Computed values

Within r2SCAN, the cerium rhodium silicide Ce4Rh12Si (Im-3m) is found to have a cell parameter a of 8.244 Å.
Substitutional hafnium on the lanthanum site in strontium lanthanum ruthenium germanide SrLaRu2Ge2 (P4mm) (site fraction 1/4) was studied in r2SCAN, where its cell parameter a equals 4.318 Å, its cell length c equals 7.189 Å, its ⟨d⟩ from the doped site to its 9 NNs equals 2.857 Å and its change in average atomic volume equals -1.703 %.